Relaxed structures from a DFT study of these cases:
- C on O's site with added H near the interface of amorphous HfO2 on amorphous InGaZn4O7
- C on O's site near the interface of amorphous HfO2 on amorphous InGaZn4O7

They can include metastable forms and reference structures, such as a clean host or a free molecule. Learned potentials proposed many of the starting structures, and made any amorphous part.

A periodic cell (CGa11HHf40In11O156Zn44, charge +7), relaxed in r2SCAN:
264
Lattice="11 0 0 0 11 0 0 0 26.5684" pbc="T T T"
Zn 10.079 0.361 0.082
O 5.077 2.708 0.057
O 4.625 8.64 0.21
O 2.994 6.445 0.648
O 0.041 7.219 0.585
O 9.557 9.563 0.902
In 1.456 2.487 1.021
Zn 7.352 7.008 1.246
O 6.168 5.457 1.444
Zn 3.531 0.129 1.526
O 1.239 4.48 1.518
Zn 2.678 8.2 1.474
O 5.502 10.935 1.462
Zn 5.998 1.899 1.579
O 2.003 9.926 1.554
In 7.73 10.4 1.719
O 10.864 1.304 1.936
O 7.938 1.45 2.014
Zn 4.401 5.921 2.089
O 3.017 1.847 2.161
Zn 10.335 8.104 2.204
O 6.775 8.575 2.242
O 9.062 3.958 2.638
Ga 9.435 2.192 2.744
Zn 7.105 4.337 2.734
O 8.761 7.067 2.737
Zn 5.013 9.111 2.651
Zn 0.864 10.785 2.812
O 3.839 7.606 3.016
O 5.713 3.05 3.118
Zn 1.633 5.124 3.252
O 3.57 5.15 3.712
O 0.403 6.583 3.667
In 3.706 2.921 3.783
O 10.732 9.368 3.805
In 9.409 5.545 3.934
Zn 7.737 8.314 3.969
O 7.744 10.377 3.986
O 4.541 10.215 4.169
O 1.679 3.325 4.442
O 1.839 0.436 4.467
Zn 6.086 0.291 4.56
O 9.995 1.669 4.58
Zn 9.513 10.705 4.626
O 7.364 4.903 4.662
Ga 3.58 6.883 4.786
Ga 0.545 8.019 4.847
Ga 3.008 10.183 5.14
Ga 0.843 1.797 5.17
Zn 6.158 3.444 5.186
O 2.342 8.441 5.239
O 4.936 1.882 5.267
O 10.186 4.809 5.717
O 8.151 7.539 5.687
O 5.05 7.423 5.819
Zn 1.174 4.528 5.977
Zn 6.572 6.168 5.974
Zn 9.523 3.036 6.13
O 2.487 5.927 6.177
O 0.052 7.584 6.537
O 0.439 10.808 6.611
O 6.372 10.812 6.572
O 5.332 4.52 6.692
O 9.216 10.558 6.712
O 0.45 2.693 6.774
Zn 5.371 9.043 6.796
O 7.86 2.507 6.92
O 3.655 10.424 6.938
Zn 4.795 1.071 6.988
In 9.616 6.217 7.202
Zn 8.251 8.674 7.218
Ga 7.714 0.747 7.302
Zn 1.912 7.521 7.312
C 10.46 10.662 7.319
Zn 3.789 5.248 7.536
O 7.62 5.647 7.755
In 6.599 3.86 8.25
O 6.613 8.633 8.34
O 5.301 2.108 8.517
O 1.601 8.903 8.623
Ga 2.756 10.279 8.581
O 10.425 10.608 8.601
Zn 0.547 3.245 8.663
O 10.456 4.894 8.666
O 3.39 6.789 8.716
O 9.235 7.761 8.692
O 2.389 4.117 8.838
H 9.093 10.957 8.961
O 8.148 0.354 9.105
Zn 3.453 2.576 9.194
O 2.307 0.905 9.374
In 7.035 6.705 9.473
O 5.618 5.078 9.843
In 10.779 8.696 9.761
O 4.182 9.97 9.769
Zn 4.298 8.031 9.879
O 10.76 1.98 10.048
O 7.637 3.191 10.171
In 7.043 9.706 10.163
Ga 10.194 5.677 10.271
In 2.389 5.813 10.278
Zn 8.855 1.742 10.432
Zn 6.082 2.06 10.382
Ga 0.938 0.642 10.584
O 0.571 6.878 10.607
O 8.493 6.149 10.921
O 6.062 7.992 10.897
O 4.229 2.38 10.992
O 6.41 0.378 11.224
O 8.897 9.153 11.151
O 0.813 9.902 11.202
Zn 4.798 4.381 11.405
In 4.248 0.158 11.467
Zn 8.253 4.333 11.629
O 10.485 4.481 11.679
O 3.539 7.482 11.654
O 2.748 4.608 11.924
Zn 10.718 2.669 12.076
Zn 1.929 8.481 12.167
O 1.192 1.419 12.34
Zn 2.767 2.623 12.398
Zn 8.336 7.598 12.423
O 9.114 1.538 12.457
Zn 9.254 10.513 12.49
Ga 5.1 7.984 12.696
O 5.02 9.829 12.928
Zn 0.21 5.588 13.101
Zn 6.514 0.136 13.246
O 3.898 1.14 13.303
O 5.002 4.234 13.344
O 6.676 7.164 13.405
O 8.181 4.176 13.503
O 1.342 7.093 13.496
Zn 1.081 10.923 13.719
Zn 3.176 5.041 13.819
O 9.538 6.662 13.784
O 7.811 9.905 13.79
Zn 6.519 5.223 13.866
O 2.39 9.484 13.911
O 6.598 1.898 14.038
O 10.418 9.958 13.965
Ga 8.374 2.426 14.195
Zn 10.714 8.089 14.338
O 2.643 3.128 14.36
O 10.847 4.194 14.549
O 4.553 7.83 14.59
Zn 3.953 10.495 14.564
Hf 4.769 2.455 14.715
Hf 2.535 7.765 15.155
O 9.719 1.66 15.321
Hf 0.954 2.651 15.299
Hf 9.214 5.255 15.307
O 1.385 0.682 15.504
O 2.829 5.791 15.54
Hf 8.913 10.264 15.473
O 7.208 5.835 15.635
Hf 6.452 7.745 15.584
O 4.702 0.784 15.945
O 0.688 7.926 16.045
O 8.418 8.382 15.992
O 8.167 3.614 16.053
O 4.883 3.871 16.149
O 7.583 0.521 16.365
O 2.981 9.049 16.755
O 10.373 9.952 16.825
O 1.691 3.372 16.931
O 5.846 9.218 16.879
O 9.732 6.01 17.049
O 5.356 6.681 17.023
Hf 1.382 10.356 17.118
Hf 8.713 2.053 17.329
Hf 3.236 4.804 17.288
Hf 6.518 4.76 17.395
Hf 5.813 0.158 17.548
Hf 10.326 7.902 17.586
O 10.15 3.521 18.145
Hf 4.385 8.062 18.118
O 1.919 0.838 18.249
O 7.252 3.064 18.333
O 10.194 1.03 18.355
O 2.929 6.5 18.378
O 4.836 4.486 18.561
Hf 0.807 2.401 18.725
O 7.614 5.916 18.728
O 0.775 9.123 18.712
O 7.503 0.532 18.804
O 4.598 10.05 18.846
O 8.882 8.641 18.868
O 5.1 1.649 19.191
O 2.263 3.997 19.25
Hf 9.473 5.137 19.245
O 0.104 6.603 19.15
Hf 9.203 10.632 19.601
O 5.499 7.537 19.764
Hf 4.183 3.408 20.142
Hf 1.685 5.767 20.226
Hf 7.58 7.678 20.16
Hf 7.119 2.106 20.289
Hf 4.328 0.128 20.517
O 8.537 3.723 20.498
Hf 1.131 9.042 20.646
O 0.537 2.116 20.674
O 8.856 1.203 20.831
O 2.359 10.572 20.808
O 10.834 4.731 20.856
O 2.583 7.619 20.858
O 8.901 6.473 20.971
O 7.977 9.6 20.982
O 10.629 10.347 21.071
O 3.35 1.875 21.179
O 5.868 3.501 21.2
O 3.518 5.088 21.288
O 6.095 0.64 21.421
Hf 9.85 2.781 21.701
Hf 4.65 7.372 21.677
O 4.724 9.479 21.733
Hf 1.659 1.055 22.06
O 6.702 7.926 22.115
O 10.951 7.959 22.117
O 1.333 5.877 22.414
Hf 10.118 5.979 22.535
Hf 6.612 9.997 22.492
O 5.702 5.902 22.705
O 7.875 2.576 22.802
O 1.72 3.122 23.027
Hf 10.004 9.908 23.029
O 10.845 1.208 23.114
Hf 6.498 4.119 23.072
O 1.329 9.756 23.102
Hf 2.885 4.656 23.214
O 10.227 3.96 23.345
O 3.607 7.383 23.421
O 8.262 10.912 23.408
O 8.231 5.553 23.547
Hf 1.557 7.658 23.53
O 2.665 0.871 23.839
O 4.59 3.568 23.779
O 8.868 8.326 23.815
Hf 7.064 7.171 24.108
O 5.669 0.83 24.434
O 6.013 8.995 24.38
Hf 7.72 1.452 24.624
Hf 0.405 2.627 24.642
O 10.94 6.808 24.564
O 2.392 5.793 24.842
Zn 9.008 4.282 25.014
O 10.677 9.883 24.998
Hf 4.012 2.057 25.066
O 7.189 3.548 25.068
Hf 1.819 10.493 25.069
O 5.628 6.156 25.304
O 2.227 8.521 25.323
O 9.494 1.861 25.425
Hf 3.954 7.225 25.536
O 2.274 3.1 25.627
O 10.772 4.208 25.845
Hf 9.798 8.171 25.768
Hf 5.544 10.298 25.905
O 3.617 0.162 26.033
O 0.874 1.024 26.033
O 8.048 7.245 26.028
O 7.433 10.966 26.168
Zn 5.935 4.448 26.323
Hf 1.063 5.648 26.443

A periodic cell (CGa11HHf40In11O156Zn44, charge +7), relaxed in r2SCAN:
264
Lattice="11 0 0 0 11 0 0 0 26.5684" pbc="T T T"
Zn 10.072 0.368 0.065
O 5.067 2.703 0.063
O 4.615 8.633 0.221
O 2.993 6.439 0.648
O 0.034 7.229 0.576
O 9.55 9.579 0.875
In 1.465 2.484 1.01
Zn 7.361 7.007 1.251
Zn 3.54 0.13 1.53
O 1.237 4.475 1.513
O 6.183 5.45 1.453
Zn 2.691 8.199 1.459
O 5.509 10.932 1.452
Zn 6.007 1.899 1.578
O 2.02 9.918 1.609
In 7.731 10.403 1.725
O 10.867 1.317 1.932
O 7.946 1.449 2.021
Zn 4.406 5.912 2.07
O 3.001 1.835 2.185
Zn 10.302 8.169 2.151
O 6.792 8.57 2.257
O 9.063 3.961 2.647
Zn 5.019 9.099 2.625
Ga 9.442 2.194 2.752
Zn 7.097 4.335 2.765
O 8.791 7.089 2.752
Zn 0.881 10.84 2.819
O 3.853 7.591 3.011
O 5.733 3.027 3.134
Zn 1.667 5.069 3.25
O 3.6 5.132 3.713
O 0.452 6.536 3.692
In 3.732 2.897 3.806
O 10.742 9.393 3.788
In 9.424 5.549 3.924
Zn 7.759 8.315 3.994
O 7.783 10.364 3.993
O 4.549 10.242 4.116
O 1.827 0.428 4.508
O 1.7 3.313 4.471
Zn 6.114 0.272 4.569
O 10.004 1.69 4.59
O 7.381 4.904 4.686
Ga 0.661 8.052 4.69
Zn 9.522 10.732 4.697
Ga 3.629 6.844 4.765
Ga 3.048 10.202 5.121
Ga 0.84 1.792 5.229
Zn 6.215 3.398 5.241
O 2.389 8.445 5.234
O 4.947 1.864 5.277
O 10.18 4.872 5.738
O 8.159 7.545 5.733
O 5.059 7.429 5.816
Zn 1.174 4.544 5.977
Zn 6.555 6.154 5.995
Zn 9.501 3.069 6.126
O 2.507 5.93 6.183
O 0.068 7.612 6.421
O 6.381 10.785 6.551
O 5.337 4.526 6.698
O 0.381 10.975 6.684
O 0.43 2.771 6.78
Zn 5.366 9.042 6.817
O 9.188 10.609 6.785
O 7.807 2.524 6.851
O 3.659 10.398 6.93
Zn 4.802 1.044 6.993
H 10.989 8.397 6.985
In 9.515 6.213 7.215
Zn 8.181 8.757 7.228
Zn 2.152 7.518 7.309
Ga 7.686 0.76 7.361
C 10.418 10.793 7.437
Zn 3.786 5.191 7.585
O 7.563 5.674 7.814
In 6.582 3.853 8.285
O 6.581 8.607 8.374
O 1.486 8.93 8.423
O 5.247 2.133 8.488
Ga 2.655 10.317 8.527
O 9.353 7.863 8.552
Zn 0.583 3.322 8.658
O 10.46 4.955 8.654
O 3.457 6.835 8.726
O 10.4 10.72 8.692
O 2.431 4.174 8.86
O 7.782 0.524 9.15
O 2.205 0.981 9.209
Zn 3.44 2.573 9.216
In 6.916 6.691 9.534
In 10.761 8.765 9.792
O 4 10.018 9.799
O 5.553 5.064 9.86
Zn 4.316 8.128 9.887
O 10.787 2.084 10.034
In 7.153 9.748 10.143
Zn 8.909 1.709 10.195
Zn 6.168 1.832 10.238
O 7.624 3.184 10.159
Ga 10.222 5.724 10.273
In 2.462 5.868 10.332
Ga 0.932 0.687 10.512
O 0.604 6.927 10.586
O 8.491 6.177 10.88
O 6.059 8.077 10.921
O 4.241 2.305 10.985
O 0.898 9.939 11.144
O 8.953 9.137 11.162
O 6.352 0.284 11.329
Zn 4.832 4.242 11.412
In 4.232 0.126 11.533
Zn 8.269 4.324 11.59
O 3.537 7.492 11.636
O 10.483 4.519 11.674
O 2.775 4.596 11.936
Zn 10.704 2.688 12.021
Zn 1.933 8.499 12.173
O 1.185 1.427 12.295
O 9.113 1.544 12.386
Zn 2.769 2.611 12.395
Zn 8.35 7.596 12.43
Zn 9.237 10.544 12.487
Ga 5.099 7.976 12.707
O 4.963 9.801 13.034
Zn 0.211 5.586 13.119
Zn 6.47 0.09 13.313
O 3.877 1.138 13.347
O 5.028 4.197 13.355
O 6.684 7.155 13.389
O 8.197 4.158 13.487
O 1.342 7.096 13.485
Zn 1.071 10.941 13.684
Zn 3.214 5.032 13.829
Zn 6.537 5.213 13.848
O 9.539 6.666 13.789
O 7.821 9.886 13.783
O 2.36 9.479 13.93
O 10.412 9.969 13.953
O 6.612 1.869 14.072
Ga 8.397 2.373 14.056
Zn 10.716 8.101 14.326
O 2.649 3.132 14.361
O 10.852 4.205 14.562
O 4.536 7.717 14.575
Zn 3.892 10.514 14.632
Hf 4.785 2.447 14.727
Hf 2.526 7.738 15.151
O 9.674 1.683 15.289
Hf 0.969 2.665 15.292
Hf 9.212 5.251 15.317
O 1.368 0.687 15.483
Hf 8.899 10.25 15.476
O 2.8 5.764 15.55
O 7.202 5.836 15.621
Hf 6.435 7.726 15.577
O 4.695 0.791 15.98
O 0.679 7.928 16.042
O 8.405 8.376 16.001
O 8.155 3.679 16.129
O 4.885 3.873 16.154
O 7.586 0.496 16.404
O 2.99 9.04 16.734
O 10.368 9.956 16.819
O 1.707 3.354 16.936
O 5.825 9.204 16.864
O 5.36 6.662 17.032
O 9.742 6.015 17.052
Hf 1.379 10.34 17.087
Hf 8.71 2.069 17.291
Hf 3.247 4.789 17.295
Hf 6.533 4.741 17.391
Hf 5.812 0.139 17.57
Hf 10.319 7.903 17.584
O 10.164 3.523 18.13
Hf 4.389 8.047 18.12
O 1.897 0.815 18.231
O 7.23 3.002 18.333
O 10.167 1.039 18.354
O 2.935 6.489 18.387
O 4.844 4.46 18.571
Hf 0.805 2.388 18.716
O 7.624 5.895 18.731
O 0.779 9.113 18.69
O 7.468 0.451 18.864
O 8.877 8.643 18.88
O 4.596 10.026 18.858
O 5.091 1.624 19.207
Hf 9.486 5.127 19.239
O 0.109 6.607 19.159
O 2.265 3.983 19.253
Hf 9.21 10.634 19.603
O 5.515 7.529 19.765
Hf 4.181 3.385 20.146
Hf 1.69 5.754 20.225
Hf 7.597 7.666 20.175
Hf 7.122 2.08 20.289
Hf 4.337 0.105 20.532
O 8.546 3.698 20.477
Hf 1.134 9.022 20.621
O 0.541 2.108 20.668
O 8.86 1.185 20.849
O 2.373 10.543 20.793
O 10.84 4.721 20.855
O 2.59 7.608 20.861
O 8.9 6.446 20.975
O 8.103 9.557 21.087
O 10.683 10.377 21.056
O 3.346 1.848 21.186
O 5.87 3.476 21.205
O 3.52 5.074 21.291
O 6.113 0.607 21.433
Hf 9.855 2.774 21.696
Hf 4.654 7.359 21.673
O 4.734 9.459 21.747
Hf 1.645 1.018 22.04
O 6.7 7.911 22.112
O 10.946 7.958 22.099
O 1.333 5.875 22.413
Hf 10.122 5.969 22.537
Hf 6.631 9.975 22.51
O 5.702 5.89 22.716
O 7.881 2.571 22.809
O 1.718 3.119 23.022
Hf 9.976 9.899 22.977
O 10.841 1.203 23.109
Hf 6.495 4.104 23.071
O 1.336 9.751 23.085
Hf 2.883 4.648 23.215
O 10.229 3.955 23.341
O 3.608 7.375 23.419
O 8.258 10.907 23.435
Hf 1.559 7.662 23.515
O 8.231 5.539 23.552
O 2.656 0.869 23.83
O 4.587 3.558 23.78
O 8.856 8.307 23.802
Hf 7.061 7.151 24.11
O 5.663 0.823 24.439
O 6.013 8.982 24.389
Hf 7.716 1.451 24.632
Hf 0.41 2.621 24.63
O 10.94 6.806 24.551
O 2.391 5.789 24.845
Zn 9.009 4.265 25.014
O 10.664 9.876 24.959
Hf 1.806 10.49 25.047
Hf 4.008 2.045 25.062
O 7.182 3.543 25.072
O 5.623 6.149 25.317
O 2.222 8.52 25.317
O 9.492 1.872 25.425
Hf 3.95 7.22 25.529
O 2.275 3.089 25.624
Hf 9.795 8.17 25.734
O 10.779 4.207 25.838
Hf 5.539 10.294 25.906
O 3.607 0.152 26.032
O 0.869 1.013 26.028
O 8.048 7.243 26.029
O 7.427 10.97 26.173
Zn 5.934 4.44 26.33
Hf 1.057 5.652 26.442

A periodic cell (CGa11HHf40In11O156Zn44, charge +7), relaxed in r2SCAN:
264
Lattice="11 0 0 0 11 0 0 0 26.5684" pbc="T T T"
Zn 10.086 0.346 0.073
O 5.08 2.697 0.061
O 4.633 8.628 0.218
O 0.049 7.209 0.582
O 2.998 6.434 0.658
O 9.57 9.552 0.9
In 1.465 2.467 1.028
Zn 7.365 7.004 1.24
O 6.183 5.456 1.442
Zn 3.537 0.109 1.533
O 1.237 4.463 1.525
Zn 2.673 8.177 1.495
O 5.511 10.921 1.459
Zn 5.999 1.885 1.587
O 2.01 9.905 1.587
In 7.746 10.382 1.728
O 10.868 1.283 1.935
O 7.93 1.422 2.059
Zn 4.419 5.912 2.096
O 3.023 1.826 2.173
Zn 10.358 8.118 2.2
O 6.794 8.558 2.254
O 9.066 3.926 2.609
Zn 5.024 9.094 2.631
Zn 7.114 4.338 2.736
O 8.791 7.059 2.731
Ga 9.443 2.161 2.755
Zn 0.865 10.778 2.832
O 3.853 7.593 3.025
O 5.72 3.063 3.103
Zn 1.671 5.104 3.25
O 3.596 5.139 3.722
O 0.442 6.571 3.665
In 3.732 2.903 3.791
O 10.742 9.352 3.834
In 9.461 5.51 3.872
Zn 7.784 8.288 3.972
O 7.797 10.331 4.007
O 4.557 10.22 4.137
O 1.834 0.412 4.491
O 1.71 3.304 4.452
Zn 6.132 0.245 4.567
O 10.019 1.658 4.589
O 7.396 4.909 4.664
Zn 9.544 10.698 4.698
Ga 3.602 6.872 4.795
Ga 0.566 8 4.857
Ga 3.035 10.171 5.12
Ga 0.863 1.783 5.208
O 4.996 1.863 5.248
Zn 6.21 3.425 5.19
O 2.362 8.432 5.253
O 10.195 4.8 5.675
O 8.192 7.531 5.725
O 5.077 7.431 5.817
Zn 1.19 4.539 5.963
Zn 6.574 6.156 5.981
Zn 9.532 3.027 6.114
O 2.518 5.92 6.189
O 0.074 7.554 6.55
O 6.432 10.764 6.561
O 5.37 4.535 6.696
O 0.454 10.928 6.724
O 0.462 2.741 6.772
Zn 5.377 9.041 6.814
O 9.247 10.58 6.795
O 7.853 2.501 6.869
O 3.695 10.431 6.911
Zn 4.857 1.06 6.969
In 9.566 6.214 7.114
Zn 8.2 8.798 7.145
Zn 1.944 7.52 7.317
Ga 7.741 0.74 7.37
C 10.486 10.735 7.453
Zn 3.804 5.231 7.561
O 7.599 5.716 7.832
In 6.647 3.836 8.238
O 6.667 8.585 8.361
O 5.267 2.143 8.477
Ga 2.747 10.399 8.524
Zn 0.585 3.316 8.639
O 10.438 4.945 8.605
O 9.421 7.915 8.617
O 1.687 8.945 8.607
O 3.449 6.831 8.72
O 10.438 10.668 8.713
O 2.415 4.179 8.855
O 7.8 0.515 9.16
Zn 3.474 2.62 9.203
O 2.24 1.016 9.259
H 8.849 7.714 9.373
In 6.69 6.641 9.51
O 5.475 4.981 9.829
In 10.954 8.822 9.811
O 4.15 10.108 9.755
Zn 4.178 8.199 9.873
O 10.785 2.094 10.038
O 7.637 3.204 10.139
In 7.091 9.765 10.146
Zn 8.905 1.703 10.223
Zn 6.176 1.857 10.228
Ga 10.208 5.7 10.225
In 2.456 5.859 10.311
Ga 0.957 0.741 10.552
O 0.581 6.908 10.555
O 8.453 6.236 10.762
O 5.989 8.086 10.892
O 4.242 2.326 10.988
O 8.947 9.124 11.115
O 0.942 10.006 11.243
O 6.375 0.327 11.349
Zn 4.806 4.231 11.438
In 4.25 0.171 11.534
Zn 8.251 4.372 11.56
O 3.506 7.521 11.629
O 10.427 4.543 11.658
O 2.742 4.616 11.946
Zn 10.664 2.715 12.036
Zn 1.96 8.533 12.243
O 1.158 1.485 12.335
O 9.094 1.545 12.386
Zn 2.755 2.635 12.407
Zn 8.34 7.603 12.395
Zn 9.217 10.532 12.461
Ga 5.081 7.992 12.693
O 4.949 9.819 13.025
Zn 0.198 5.607 13.094
Zn 6.466 0.11 13.329
O 3.857 1.157 13.349
O 5.004 4.219 13.367
O 6.673 7.166 13.358
O 8.173 4.176 13.455
O 1.337 7.105 13.495
Zn 1.046 10.957 13.693
Zn 3.187 5.053 13.838
Zn 6.522 5.23 13.836
O 9.524 6.675 13.759
O 7.808 9.887 13.764
O 10.395 9.968 13.936
O 2.346 9.5 13.98
O 6.593 1.892 14.075
Ga 8.378 2.398 14.065
Zn 10.699 8.103 14.328
O 2.642 3.15 14.375
O 10.835 4.213 14.531
O 4.52 7.718 14.557
Zn 3.884 10.536 14.632
Hf 4.766 2.465 14.736
Hf 2.514 7.745 15.179
O 9.67 1.692 15.28
Hf 0.949 2.676 15.287
Hf 9.197 5.261 15.3
O 1.349 0.702 15.494
Hf 8.89 10.251 15.461
O 2.788 5.773 15.566
O 7.188 5.843 15.608
Hf 6.419 7.737 15.565
O 4.683 0.804 15.981
O 0.66 7.913 16.041
O 8.384 8.379 15.978
O 8.151 3.673 16.096
O 4.872 3.884 16.162
O 7.575 0.502 16.381
O 2.967 9.042 16.759
O 5.807 9.216 16.848
O 10.356 9.946 16.803
O 1.68 3.366 16.936
O 9.725 6.014 17.038
O 5.355 6.678 17.027
Hf 1.361 10.355 17.1
Hf 8.703 2.068 17.288
Hf 3.231 4.792 17.305
Hf 6.524 4.754 17.387
Hf 5.808 0.149 17.563
Hf 10.312 7.898 17.587
O 10.146 3.521 18.137
Hf 4.384 8.054 18.124
O 1.901 0.826 18.238
O 10.174 1.032 18.335
O 7.233 3.027 18.325
O 2.929 6.497 18.389
O 4.84 4.476 18.572
Hf 0.796 2.393 18.717
O 7.616 5.903 18.727
O 0.753 9.129 18.702
O 7.479 0.486 18.832
O 8.864 8.642 18.863
O 4.604 10.033 18.859
O 0.102 6.601 19.148
O 5.091 1.634 19.199
Hf 9.473 5.128 19.244
O 2.261 3.99 19.251
Hf 9.204 10.632 19.596
O 5.505 7.529 19.766
Hf 4.183 3.398 20.146
Hf 1.683 5.76 20.23
Hf 7.585 7.672 20.169
Hf 7.119 2.09 20.28
Hf 4.332 0.116 20.529
O 8.537 3.709 20.488
Hf 1.129 9.035 20.635
O 0.535 2.112 20.67
O 8.857 1.195 20.832
O 2.362 10.561 20.801
O 10.834 4.727 20.856
O 2.581 7.614 20.862
O 8.899 6.46 20.973
O 8.031 9.577 21.027
O 10.646 10.357 21.066
O 3.349 1.863 21.186
O 5.87 3.482 21.204
O 3.519 5.082 21.289
O 6.104 0.624 21.427
Hf 9.848 2.775 21.702
Hf 4.652 7.361 21.678
O 4.727 9.467 21.743
Hf 1.653 1.042 22.053
O 6.699 7.916 22.116
O 10.951 7.954 22.106
O 1.334 5.87 22.416
Hf 10.119 5.973 22.539
Hf 6.622 9.985 22.501
O 5.705 5.889 22.706
O 7.884 2.569 22.81
O 1.724 3.117 23.032
Hf 9.993 9.896 23.01
O 10.845 1.206 23.113
Hf 6.499 4.106 23.073
O 1.332 9.748 23.094
Hf 2.889 4.65 23.217
O 10.231 3.956 23.345
O 3.61 7.364 23.423
O 8.264 10.905 23.421
O 8.232 5.542 23.548
Hf 1.562 7.655 23.522
O 2.666 0.864 23.834
O 4.591 3.559 23.784
O 8.868 8.31 23.808
Hf 7.064 7.158 24.109
O 5.673 0.823 24.442
O 6.021 8.987 24.386
Hf 7.724 1.446 24.633
Hf 0.409 2.62 24.643
O 10.945 6.803 24.556
O 2.395 5.781 24.85
Zn 9.01 4.274 25.014
O 10.675 9.872 24.984
Hf 4.013 2.046 25.07
O 7.191 3.54 25.072
Hf 1.82 10.486 25.058
O 5.628 6.149 25.307
O 2.233 8.515 25.317
O 9.499 1.855 25.432
Hf 3.952 7.217 25.543
O 2.275 3.088 25.636
O 10.774 4.203 25.844
Hf 9.806 8.159 25.757
Hf 5.55 10.291 25.911
O 3.617 0.149 26.035
O 0.878 1.01 26.032
O 8.056 7.234 26.024
O 7.441 10.961 26.178
Zn 5.936 4.438 26.327
Hf 1.068 5.632 26.449
